DFT-PBEsol predicts that trigonal GaSc₂Y₃N₆ (P3m1) (+1.6% biaxial strain in the (11-20) plane, other dimensions held) (remark: doubtful: the gap is so narrow that the bands may be inverted) has an effective mass of electrons of 0.24 m_e.
optB88-vdW predicts that MgGe2ZrO5 (P3m1) (+0.75% biaxial strain in the (0001) plane) (remark: doubtful) has an effective mass of electrons of 0.79 m_e.
DFT-PBE predicts that monoclinic InSc₃N₄ (C2/m) (+0.75% uniaxial strain along [001]) has an effective mass of electrons of 0.41 m_e.
mBJ predicts that orthorhombic GeSi₂O₆ (C222) has an effective mass of electrons of 0.64 m_e.
DFT-PBE predicts that α-quartz SiO2 (P3121) (-0.75% biaxial strain in the (0001) plane) has an effective mass of electrons of 0.50 m_e. Experimentally, SiO2 (amorphous) has an electron mass of 0.5 m_e (film, tunnelling effective mass, thermally grown thin oxide, Fowler-Nordheim tunnelling).
LAK predicts that tetragonal Hf₂CaPbO₆ (P4/mmm) (at 3 GPa) has an effective mass of electrons of 0.64 m_e.
DFT-PBE predicts that orthorhombic AlIn₄P₅ (Imm2) (at 6 GPa) has an effective mass of electrons of 0.11 m_e.
DFT (r2SCAN) gives trigonal Pb₆SeTe₅ (P-3m1) (+2% uniaxial strain along [11-20], other dimensions held) (remark: doubtful) an effective mass of electrons of 0.18 m_e.
DFT-PBE gives hexagonal CuLiS (P6₃/mmc) (+1% biaxial strain in the (0001) plane) an effective mass of electrons of 0.15 m_e.
mBJ predicts that tetragonal ZnLiCsF₄ (P4/mmm) (at 8 GPa) has an effective mass of electrons of 0.72 m_e.
DFT-PBE predicts that rhombohedral HgMg₆Te₇ (R3m) (on the lattice of Cd6HgTe7) has an effective mass of electrons of 0.11 m_e.
DFT-PBE gives cubic PbNaI₃ (Pm-3m) an effective mass of electrons of 0.17 m_e.
DFT (r2SCAN) predicts that wurtzite BP (P63mc) (+1% biaxial strain in the (0001) plane, other dimensions held) (remark: doubtful) has an effective mass of electrons of 0.34 m_e. As measured, unstrained BP (zincblende, F-43m) has an electron mass of 0.67 m_e (300 K).
DFT-PBEsol gives Cs2Ag2SiGeO6 (C2) an effective mass of electrons of 0.42 m_e.
DFT-PBE predicts that orthorhombic MgCdSSe (Pmm2) has an effective mass of electrons of 0.17 m_e.
PBEsol+U gives orthorhombic MnLiPO₄ (Pnma) (remark: not the ground state) an effective mass of electrons of 0.47 m_e.